Formula & Space group & System & Theory & Remark & Result \\
\hline
gaseous SnCl3(acac) & - & name: (acetylacetonato)trichlorotin & PBE0-D3(BJ)//ωB97X-D3(BJ) & not checked against measurements & vertical ionization energy 9.51 eV; adiabatic ionization energy 8.90 eV; vertical electron affinity 0.98 eV; adiabatic electron affinity 2.02 eV; anion vertical detachment energy 3.26 eV \\
rutile GeO$_2$ & P4$_2$/mnm, #136 & Ge-site Mo (MoGe), in its lowest form at each charge & DFT-HSE06 & not checked against measurements & relaxation volume (charge +2, Fermi level at the valence band top) 6.8 Å³; relaxation volume (charge +2, Fermi level at the conduction band bottom) 23.7 Å³; slope of the formation energy with tensile biaxial strain in the (001) plane (charge +2, Fermi level at the valence band top) -138 meV/%; slope of the formation energy with tensile strain under uniaxial stress along [100] (charge +2, Fermi level at the valence band top) -38 meV/% \\
amorphous In-Ga-Zn oxide (In:Ga:Zn = 1:3:2) & - & Ga atom (bonded to 4 O at 1.85 to 1.88 Å) (the higher in coupling of 2 such), defect-free, quenched sample 7 & LAK on r2SCAN geometries & such values missed their lab check; a learned potential made the glass & quadrupole coupling C_Q of ⁷¹Ga 15.8 MHz \\
amorphous Al2O3 with 7.2 OH per nm² & - & reaction O-H* + Ru(PhEt)(Et-chd) → O-Ru(PhEt)(Et-chd·H)* (Ru(PhEt)(Et-chd) = (1-ethyl-1,4-cyclohexadiene)(ethylbenzene)ruthenium), 1.11 nm² cell & r2SCAN+rVV10 & this method missed its lab check on barriers; a lower path may exist; crowded by its periodic images; one patch of a glass that a learned potential made; the slab has a lower form & activation barrier (from the adsorbed state) 1.49 eV; transition-state energy (relative to the separated reactants) 0.27 eV \\
adsorbate-free Mo (110) facet & - & surface Mo atom (bonded to H and 10 Mo; level with the adsorbate-free surface's top heavy atom; one of 2 alike) beside reacted HexSH (split into C6H13S (on Mo) and H (on Mo)), coverage 0.89 per nm² & RPBE ΔSCF on r2SCAN+rVV10 geometries & its lab check passed, but had no case like this; other products may be lower & core-level Mo 3d5/2 binding energy (from the Fermi level, calibrated to one measured line) 227.72 eV; core-level Mo 3d5/2 binding-energy shift (relative to the substrate's own line) -0.18 eV \\
4H-SiC & P63mc & interstitial Co, 4H polytype, charge +1, spin 1, about C3v symmetry, nucleus: Si with 4 C at 1.88 to 1.90 Å, 3.78 Å from the atom with the most spin, mean of 3 alike & PBEsol on HSE06 geometries & the isotropic part lacks core polarization & isotropic ²⁹Si hyperfine coupling a -8.31 MHz; axial ²⁹Si hyperfine coupling b (A∥ = a + 2b) -0.80 MHz \\
isolated system of one neutral silicon atom and one neutral tungsten atom & - & lowest electronic state found, relative to the separate atoms & scalar-relativistic Hartree-Fock & not checked against measurements; lacks spin-orbit coupling, which matters here & interaction energy (1.5 Å apart) 14.36 eV; interaction energy (1.6 Å apart) 9.245 eV; interaction energy (1.8 Å apart) 3.443 eV; interaction energy (2 Å apart) 0.824 eV; interaction energy (2.2 Å apart) -0.274 eV \\
HCN/Cu(111) & - & - & rev-vdW-DF2 & this method missed its lab check & adsorption energy (negative if bound) -0.36 eV; formation energy (against CH4(g), NH3(g) and H2(g)) 2.85 eV \\
a-InGaZnO$_4$ at a low density of 5.53 g/cm³ & - & In atom (neighbours O at 2.03, 2.15, 2.15 and 2.31 Å; H at 1.81 Å; nearest metal Zn at 3.16 Å; 1.81 Å from the defect) at an O vacancy holding two H (charge 0; as two H on metals; the missing O was bonded to 2 In and 2 Zn; nearest metals In at 2.0 Å, Zn at 2.2 Å, In at 2.3 Å, Zn at 2.5 Å and Zn at 3.5 Å) & LAK on r2SCAN geometries & such values missed their lab check, which had only other elements; a learned potential made the glass & quadrupole coupling C_Q of ¹¹⁵In -231 MHz; field-gradient asymmetry η 0.69 \\
the reaction CNH2* → NH2* + C* on Al-terminated γ-TiAl(110) & - & - & RPBE//rev-vdW-DF2 & not checked against measurements & reaction energy (each species adsorbed separately) -0.66 eV \\
zincblende SiGe & - & Ge vacancy next to the Si vacancy (VGe–VSi), an ordered alloy, charge -3, spin 1/2, about C1 symmetry, nucleus: Si with 3 Ge at 2.41 to 2.51 Å, 5.55 Å from the atom with the most spin & PBEsol on HSE06 geometries & sensitive to the k-mesh & net spin on the atom (in its Voronoi cell) 0.013 electrons \\
amorphous SiO$_2$ surface with an OH density of 4.1 nm⁻² & - & reaction O-H* + HfCl4 → O-HfCl3* + HCl at a full inhibitor layer of trimethoxy(propyl)silane (bound by Si(nPr)(OMe)3 + H* → SiC5H13O2* + CH4O; 2.8 per nm²), 1.45 nm² cell & ωB97M-V//r2SCAN+rVV10 & not checked against measurements; one patch of a glass that a learned potential made; the slab has a lower form & reaction energy (from the separated reactants to the adsorbed products) -0.38 eV \\
electron-induced dipolar dissociation of gaseous CH$_2$BrI into H⁻ and CHBrI⁺ & - & - & CCSD(T)//ωB97X-D3(BJ) & not checked against measurements & thermochemical threshold energy at 0 K 11.28 eV \\
gas-phase dissociative ionization e⁻ + LiCp → Li⁺ + Cp + 2 e⁻ & - & - & r2SCAN-D4//ωB97X-D3(BJ) & not checked against measurements & thermochemical threshold energy at 0 K 8.86 eV \\
aqueous-phase reaction of SiH$_2$(OSiH$_3$)–OSiH$_3$ (HSQ cluster model) with HF plus H$_3$O⁺ that breaks the Si–O bond & - & 3 further explicit waters, etchant at 1 mol/L, its parts already together, associative path & LC-ωPBE-D3(BJ)/SMD//B3LYP-D4 & this method missed its lab check; in ωB97M-V/SMD it lies below a neighboring minimum, so is no barrier from that side & Gibbs energy of the second transition state relative to the separated reactants (2 H transfers, 25 °C) 58.6 kJ/mol \\
bare (110) face of tungsten & - & reaction [I]* + HfCp(NMe2)3 → NMe2* + [I]Hf(C5H5)(NMe2)2 (HfCp(NMe2)3 = (cyclopentadienyl)tris(dimethylamido)hafnium) at a full inhibitor layer of iodoethane (bound by EtI → C2H4* + I* + ½ H2; 2.7 per nm²), 1.48 nm² cell & r2SCAN+rVV10 & - & reacting Hf-I distance at the transition state 3.18 Å; reacting Hf-N distance at the transition state 2.74 Å; reacting N-W distance at the transition state 2.28 Å \\